Computed values

## monoclinic CsZnBr₃ (C2/m, #12)
HSE12s results
theoretical minimum vertical band gap: 5.180 eV

## tetragonal ZnSe(101) surface (P4₂/mnm, #136), 10.4 Å film
TM results
theoretical minimum vertical band gap: 2.121 eV
lab value: bulk ZnSe (F-43m): band gap 2.67 eV (300 K, direct)

## Sn2STe (Pmc21), (010) surface, 9.2 Å film
HISS results
remark: doubtful: the cells may differ in a second way, such as a distortion that only some of them made, so their differences needn't come from the stated change
theoretical minimum vertical band gap: 1.367 eV

## PbAt2 (P63mc), sheet, 1 layer
HSE results
theoretical minimum vertical band gap: 3.061 eV
directionally averaged hole effective mass (harmonic mean): 0.918 mₑ

## tetragonal InAl₄Sb₅(100) surface (I4̄, #82), 9.8 Å film
r²SCAN results
theoretical minimum vertical band gap: 0.654 eV

## monoclinic NaAlSe₂(010) surface (C2/c, #15), 13.2 Å film
HSEsol results
theoretical minimum vertical band gap: 3.659 eV

## trigonal BaPtTeO₆(112̄0) surface (P312, #149), 10.5 Å film
HSE results
remark: doubtful: the cells may differ in a second way, such as a distortion that only some of them made, so their differences needn't come from the stated change
theoretical minimum vertical band gap: 2.497 eV

## rhombohedral Al₅P₂As₂Sb(112̄0) surface (R3m, #160), 6.0 Å film
HSE results
theoretical minimum vertical band gap: 0.656 eV